First-principles data

| Compound | Symmetry | System | Method | Remark | Result |
|---|---|---|---|---|---|
| LaY2RhPd2Al3 | Amm2 | uniaxial strain ε = +3% along [001] | HSE06 | - | near-Fermi-level density of states (DOS, window half-width ≈ 0.2 eV) 0.504 states/eV per atom |
| WSb4 | C2/c | - | r²SCAN | - | near-Fermi-level density of states (DOS, window half-width ≈ 0.2 eV) 0.303 states/eV per atom |
| Ba2CaNbS6 | C2/m | at 1 GPa | GGA-PBEsol | - | near-Fermi-level density of states (DOS, window half-width ≈ 0.2 eV) 0.496 states/eV per atom |
| Zr4C2PSe | P-6m2 | - | LDA | - | near-Fermi-level density of states (DOS, window half-width ≈ 0.2 eV) 0.380 states/eV per atom |
| La2V2B3 | C2/m | same cell size and shape as La2V2C3 | r²SCAN | - | near-Fermi-level density of states (DOS, window half-width ≈ 0.2 eV) 0.587 states/eV per atom |
| Zr2Mn6B | Fm-3m | - | r²SCAN | - | near-Fermi-level density of states (DOS, window half-width ≈ 0.2 eV) 0.588 states/eV per atom; spin polarisation of the electronic states near the Fermi level -52.17 %; largest single-site spin moment (m_max) 2.695 Bohr magnetons |
| Pd5AuBi | P4/mmm | - | HSE06 | - | near-Fermi-level density of states (DOS, window half-width ≈ 0.2 eV) 0.409 states/eV per atom |
| VCr2AlB4 | Pmmm | - | r²SCAN | - | near-Fermi-level density of states (DOS, window half-width ≈ 0.2 eV) 0.349 states/eV per atom; G_VRH 215.3 GPa; E_VRH 506.5 GPa; νH 0.176; polycrystalline longitudinal sound velocity 10.10 km s⁻¹; transverse acoustic velocity vT in polycrystalline form 6.334 km s⁻¹ |
| V5CoPb2 | P-4m2 | - | r2SCAN-L | doubtful: the average over energy may be far from the value at the Fermi level itself, and can even change the other way | near-Fermi-level density of states (DOS, window half-width ≈ 0.2 eV) 0.918 states/eV per atom |
| Sr3LaAg4 | R-3m | - | GGA-PBEsol | - | near-Fermi-level density of states (DOS, window half-width ≈ 0.2 eV) 0.758 states/eV per atom |
| B2 rhodium aluminide | Pm-3m | -1% isotropic strain within the (110) plane | HSE06 | - | near-Fermi-level density of states (DOS, window half-width ≈ 0.2 eV) 0.166 states/eV per atom; Fermi-surface average of vF 8.454 10⁵ m/s |
| Zr5Rh4Co | P4/mmm | same cell size and shape as Ti5Rh4Co | GGA-PBEsol | - | near-Fermi-level density of states (DOS, window half-width ≈ 0.2 eV) 0.850 states/eV per atom |